Calculated properties

Calculations on one H atom captured in an O vacancy in a-InAlZnO_x (In:Al:Zn = 3:1:2) (averaged over sites) with HSE06 (relaxed in HSE06) (remark: a learned potential made the glass; not checked against measurements) yield a ΔE_fill per H from H2 gas, empty vacancy q = +2, filled vacancy q = +1, E_F at CBM (negative = energetically favourable) of -0.19 eV.
Calculations on an O vacancy holding one H in amorphous In-Si oxide (In:Si = 14:1) (mean over sites) with HSE06 (relaxed in HSE06) (remark: a learned potential made the glass; not checked against measurements) yield a ΔE_fill per H from H2 gas, empty vacancy q = +2, filled vacancy q = +1, E_F at CBM (negative = energetically favourable) of 0.13 eV.
Calculations on one H atom captured in an O vacancy in a-InGaSnO_x (In:Ga:Sn = 4:1:1) (averaged over sites) with HSE06 (relaxed in HSE06) (remark: a learned potential made the glass; not checked against measurements) yield a ΔE_fill per H from H2 gas, empty vacancy q = 0, filled vacancy q = +1, E_F at CBM (negative = energetically favourable) of -0.50 eV and a ΔE_fill per H from H2 gas, empty vacancy q = +2, filled vacancy q = +1, E_F at CBM (negative = energetically favourable) of -0.20 eV.